Computed values

Al₃Ga₄N₇ (Cm), Mn_Al center (site 2 of 3), dopant: Mn, 16.7% / DFT-r2SCAN / net spin moment of the cell 4 μB / largest spin moment on one atom 3.327 μB
clinopyroxene GeMgO₃ (C2/c), Au_Mg center (site 2 of 2), dopant: Au, 25% / mBJ / net spin moment of the cell 1 μB / largest spin moment on one atom 0.590 μB
CClO₂Pb (C2/m), P_C center, sublattice concentration 1/8 / TM / net spin moment of the cell 1 μB
Sc2TiO5 (Cmc21), Mn substituting for Sc (site 1 of 2), 1 in 12 / DFT-PBEsol / net spin moment of the cell 4 μB / largest spin moment on one atom 3.238 μB
CrGaMn₂ (Fm3̄m), Va_Mn× center, 32-atom simulation cell / vdW-DF-cx (remark: doubtful: the cell, or its vacuum, may be too small for this result) / net spin moment of the cell 8.796 μB / largest spin moment on one atom 1.701 μB
CdCsHgRbSb₂ (P3m1), In_Hg center, sublattice concentration 1/4 / DFT-r2SCAN (remark: doubtful: the moment doesn't fit the electron count, so bands are partly filled on this k-mesh) / net spin moment of the cell 0.561 μB / largest spin moment on one atom 0.103 μB
Cl₆Na₂ScTl (R3), Sc_Tl× center, 40-atom simulation cell / DFT (LDA) / net spin moment of the cell 2 μB / largest spin moment on one atom 0.719 μB
alpha-tin monosulfide, Re replacing Sn, substituted fraction x = 1/16 / DFT-PBEsol (remark: doubtful: the moment doesn't fit the electron count, so bands are partly filled on this k-mesh) / net spin moment of the cell 0.889 μB / largest spin moment on one atom 0.502 μB
MgTa2O6 (P42/mnm), Cd substituting for Ta, 1 in 8 / r²SCAN+D3(BJ)-ATM (remark: doubtful: the moment doesn't fit the electron count, so bands are partly filled on this k-mesh) / net spin moment of the cell 2.78 μB / largest spin moment on one atom 0.338 μB
Al₂O₃ (P6₃/mmc), Va_Al× center (5-fold site), 40-atom simulation cell / r²SCAN+D3(BJ) / net spin moment of the cell 3 μB / largest spin moment on one atom 0.459 μB
Al₂La₅Ru₃ (I2₁3), Fe_Ru center, sublattice concentration 1/12 / DFT-r2SCAN (remark: doubtful: the moment doesn't fit the electron count, so bands are partly filled on this k-mesh) / net spin moment of the cell 2.178 μB / largest spin moment on one atom 2.263 μB
C₂CuN₃ (Cmcm), Ru_Cu center, sublattice concentration 1/6 / SCAN+rVV10 / net spin moment of the cell 3 μB / largest spin moment on one atom 2.361 μB
MnGaGe (P4/nmm), Zn substituting for Mn, 1 in 8 / PBEsol+SOC (remark: doubtful: the result may owe much to the strain of another method's geometry) / net spin moment of the cell 16.23 μB / largest spin moment on one atom 2.547 μB
CsTe₂Ti (C2/c), Va_Ti× center, 32-atom simulation cell / DFT-r2SCAN / net spin moment of the cell 4 μB / largest spin moment on one atom 0.964 μB
HK₂RbTe (P4/mmm), Bi_Te center, sublattice concentration 1/8 / PBEsol+D3(BJ) / net spin moment of the cell 0.999 μB
alpha-O₃U (P3̄m1), Va_U× center, 36-atom simulation cell / PBEsol+U / net spin moment of the cell 5.998 μB / largest spin moment on one atom 0.532 μB
Al₂Cs₂O₉P₂ (P1̄), Va_Al× center, 45-atom simulation cell / DFT-r2SCAN / net spin moment of the cell 3 μB / largest spin moment on one atom 0.781 μB
Li4SSe (P4/mmm), N substituting for S, 1 in 4 / DFT-r2SCAN / net spin moment of the cell 1 μB / largest spin moment on one atom 0.560 μB
InS₃Sc (Cc), Cl_S center (next to 2 In and 1 Sc), sublattice concentration 1/18 / rVV10 (remark: doubtful) / net spin moment of the cell 0.118 μB / largest spin moment on one atom 0.014 μB
CMg₂ (Fm3̄m), W_Mg center, sublattice concentration 1/32 / r²SCAN+D3(BJ) (remark: doubtful: the moment doesn't fit the electron count, so bands are partly filled on this k-mesh) / net spin moment of the cell 2.9 μB / largest spin moment on one atom 0.939 μB
In3Ga2As4Sb (R3m), Zn substituting for Ga (site 2 of 2), 1 in 8 / DFT-r2SCAN (remark: doubtful: the moment doesn't fit the electron count, so bands are partly filled on this k-mesh) / net spin moment of the cell 0.563 μB / largest spin moment on one atom 0.068 μB
ferroelectric LiO₃Ta (R3c), Be_Li center, sublattice concentration 1/8 / DFT-r2SCAN (remark: doubtful) / net spin moment of the cell 0.260 μB / largest spin moment on one atom 0.076 μB
delafossite LaCuO2 (R-3m), W substituting for Cu, 1 in 8 / r²SCAN+rVV10 / net spin moment of the cell 1 μB
MgPSe₃, Bi_Se center in a sheet, sublattice concentration 1/24 / DFT (LDA) / net spin moment of the cell 1 μB / largest spin moment on one atom 0.227 μB
BiHf₂NaO₆ (R3), Na_Hf× center (site 2 of 2), 40-atom simulation cell / DFT-PBEsol / net spin moment of the cell 1 μB / largest spin moment on one atom 0.177 μB
ZrRu2Sn (P4/mmm), neutral Zr-on-Ru antisite, 32-atom cell / DFT-r2SCAN (remark: doubtful: the moment doesn't fit the electron count, so bands are partly filled on this k-mesh) / net spin moment of the cell 1.04 μB / largest spin moment on one atom 0.505 μB
eulytite-type Bi₄Ge₃O₁₂, Si_Bi center, sublattice concentration 1/8 / OFR2 / net spin moment of the cell 1 μB / largest spin moment on one atom 0.313 μB
chalcopyrite CuGaS₂, Bi_S center, sublattice concentration 1/16 / DFT-r2SCAN / net spin moment of the cell 1 μB / largest spin moment on one atom 0.209 μB
BrHSZr, S_Br× center in a sheet, 48-atom simulation cell / DFT (LDA) / net spin moment of the cell 0.968 μB / largest spin moment on one atom 0.071 μB
Ba2InGaO5 (Ima2), Cd substituting for Ga, 1 in 4 / WC (remark: doubtful: the moment doesn't fit the electron count, so bands are partly filled on this k-mesh) / net spin moment of the cell 0.778 μB / largest spin moment on one atom 0.148 μB
LiMoS₂ (P1̄), Mo_Li× center (site 1 of 2), 32-atom simulation cell / DFT-r2SCAN / net spin moment of the cell 1 μB / largest spin moment on one atom 0.717 μB
AsCl₂Hg₂ (C2/m), Va_As× center (site 2 of 2), 40-atom simulation cell / DFT-r2SCAN (remark: doubtful: the moment doesn't fit the electron count, so bands are partly filled on this k-mesh) / net spin moment of the cell 0.869 μB / largest spin moment on one atom 0.077 μB